{"formula": "ScMo2Al4", "sg": "I4/mmm", "case": "(101) surface, 16.5 Å film", "xc": "LDA", "average DOS within approximately ±0.2 eV of the Fermi level [states/eV per atom]": 0.545}
{"formula": "IrTe5 (iridium telluride)", "sg": "C2/m, #12", "case": "(010) slab, film thickness 10.2 Å", "xc": "HSE", "theoretical energy band gap [eV]": 0.00}
{"formula": "Cu10In5B5As2S18", "sg": "P1, #1", "case": "middle dopant pair", "xc": "HSE", "theoretical largest gap near EF [eV]": 1.444, "theoretical energy separation between the highest filled and lowest empty states [eV]": 0.523}
{"formula": "YLuHf4C3N3", "sg": "P2/m, #10", "xc": "HSE", "remark": "doubtful: it includes the strain energy of another functional's geometry", "formation energy from the elements [eV per atom]": -1.46}
{"formula": "Ni-Au-Cu-Sn compound Ni2Au3CuSn6", "sg": "P-31m, #162", "xc": "HSE", "average DOS within approximately ±0.4 eV of the Fermi level [states/eV per atom]": 0.325}
{"formula": "ZrGeO4", "sg": "I41/a", "case": "(101) surface, 8.8 Å film", "xc": "GGA-PBEsol", "valence band maximum below the vacuum level [eV]": 6.17}
{"formula": "Pd2AuZn", "sg": "Fm-3m", "case": "(110) surface, 6.6 Å film", "xc": "HSE", "theoretical energy band gap [eV]": 0.00}
{"formula": "TiNbN2 (titanium niobium nitride)", "sg": "P2/m, #10", "case": "neutral niobium monovacancy (site 1 of 2), pure-element reservoirs, 24-atom supercell", "xc": "vdW-DF-C09", "remark": "doubtful: it includes the strain energy of another functional's geometry", "defect formation energy [eV]": 2.01}
{"formula": "Hf2TiNi4Ge4 (hafnium titanium nickel germanide)", "sg": "Immm, #71", "xc": "HSE12", "average DOS within approximately ±0.4 eV of the Fermi level [states/eV per atom]": 0.226}
{"formula": "Mg2Cd2HgS5 (magnesium cadmium mercury sulfide)", "sg": "Cm, #8", "case": "(010) slab, film thickness 4.1 Å", "xc": "HSE", "theoretical Eg (direct) [eV]": 3.368}
{"formula": "Mn2Co21B6 (manganese cobalt boride)", "sg": "Fm-3m, #225", "case": "cobalt-site nickel (3-fold site), on 1 of 21 sublattice sites", "xc": "r²SCAN", "average DOS within approximately ±0.4 eV of the Fermi level [states/eV per atom]": 0.889, "degree of spin polarisation around EF [%]": -52.71, "total magnetization of the cell [μB]": 35.72, "max. atomic spin moment ms [μB]": 3.615}
{"formula": "Ta", "sg": "Fd-3m, #227", "xc": "OFR2", "average DOS within approximately ±0.4 eV of the Fermi level [states/eV per atom]": 1.094}